With DFT-r2SCAN, we obtain for Sc5Sn2Bi2 intermetallic [Cmce] a magnetization M of 0.1 μB/atom.